Calculated properties

Task: estimate the ωB97M-V/SMD//B3LYP-D4 result for the reaction H<sub>2</sub>O<sub>2</sub> + Si(GeH<sub>3</sub>)<sub>3</sub>(OSiH<sub>3</sub>) → H<sub>2</sub>O + Si(GeH<sub>3</sub>)<sub>2</sub>(OGeH<sub>3</sub>)(OSiH<sub>3</sub>) in aqueous solution (undissociated molecules at 1 mol/L in pure water, no explicit solvent) (remark: checked against only a few measurements).
Answer: Gibbs free energy of reaction at 25 °C -446.8 kJ/mol and electronic energy of reaction -461.1 kJ/mol

Q: What does LAK on r2SCAN geometries give for a Zn atom (bonded to 4 O; 2.95 Å from the defect) at an O vacancy holding one H (charge +1; as H on metal; the missing O was bonded to 2 In, 1 Ga and 1 Zn; nearest metals In at 2.1 Å, Zn at 2.2 Å, In at 2.2 Å, Ga at 2.5 Å and Zn at 3.0 Å) in amorphous mixed oxide of indium, gallium and zinc in the atomic proportions 2:1:1 (remark: such values missed their lab check; a learned potential made the glass)?
A: The ⁶⁷Zn quadrupole coupling constant (C_Q) is 23.3 MHz.

Task: estimate the optB88-vdW on rev-vdW-DF2 geometries result for an ordered monolayer of the thiol C6H6S (R-SH → RS* + ½ H2, R = phenyl) on bare W(110) surface (4.72 molecules per nm², 2 per cell) (remark: not checked against measurements).
Answer: per-molecule reaction energy ΔE<sub>r</sub> (from the uncoated surface and gaseous reactant, ΔE<sub>r</sub> < 0 favorable) -2.74 eV

Task: estimate the RPBE result for the pseudomorphic Ni_2ML/Cu(111) surface (remark: the added element's arrangement is assumed).
Answer: work function 4.74 eV

Task: estimate the rev-vdW-DF2 result for the band of the antisymmetric deformation of CH3 bonded to N (mixed with the antisymmetric deformation of CH3 bonded to C; 6 modes per cell) at the reacting site after the step Si-H* + Hf(NEtMe)4 → Si-Hf(NEtMe)3* + HNEtMe on Si(100)-(2×1), with one H on each dimer atom (1.2 nm² cell) (remark: not checked against measurements; the product may have lower forms).
Answer: IR intensity per cell with the field normal to the surface 19 km/mol

Q: What does r2SCAN + transition-state theory with r2SCAN vibrations give for Al<sub>5</sub>W in P6<sub>3</sub>22, No. 182 (0.2 at.% excess W) (remark: this method missed its lab check on diffusion in compounds; a lower path may exist)?
A: The local Arrhenius slope −k<sub>B</sub> ∂ln D/∂(1/T) at 300 °C for net-transport, non-tracer D of whole formula units within the basal plane is 2.89 eV, the common logarithm of the basal-plane net-transport diffusivity (not the tracer value) of whole formula units in cm²/s at 100 °C is -41.9, the common logarithm of the basal-plane net-transport diffusivity (not the tracer value) of whole formula units in cm²/s at 300 °C is -28.2, the common logarithm of the basal-plane net-transport diffusivity (not the tracer value) of whole formula units in cm²/s at 400 °C is -24.4, the in-plane (basal) D<sub>0</sub> of the net-transport diffusivity of complete formula units, not tracer is 0.002 cm²/s and the ΔV* of the net-transport diffusivity of whole formula units (not tracer), in the basal plane is 0.91 atomic volumes.

Task: estimate the PBEsol on rescaled r2SCAN geometries result for a free-standing 1.28 nm diameter [001] nanowire of WSi2 in I4/mmm (75 atoms per repeat, as W25Si50, 300 K, current along the wire) (remark: not checked against measurements).
Answer: ballistic conductance G<sub>b</sub> 10.0 G₀, area-normalized ballistic conductance 0.601 ×10¹⁵ S/m², ballistic conductance per area normalized to the bulk value 3.99 and conductivity ratio σ/σ<sub>bulk</sub> assuming equal, constant relaxation times 2.15

Q: What does ωB97M-V/SMD//B3LYP-D4 give for HF-mediated Ta–O bond scission in the Ta<sub>2</sub>O<sub>5</sub> model cluster TaO(OH)<sub>2</sub>-OTaO(OH)<sub>2</sub> in water (3 further explicit waters, etchant at 1 mol/L, a path on which the metal first binds the new group) (remark: this method missed its lab check; the change with temperature is unreliable; the metal has fewer neighbors than in many solids, so may react far more easily than its film; the metal may hold too few waters; ωB97M-V's barriers on metals are below measured ones; forms with a further bridge, which can be much lower, were left out)?
A: The Δ‡G at 80 °C (greatest increase from the reactants or any preceding local minimum) is 95.0 kJ/mol and the log10 of the reaction rate per bond in 1/s from the Eyring equation at 80 °C with 1 M etchant is -1.2.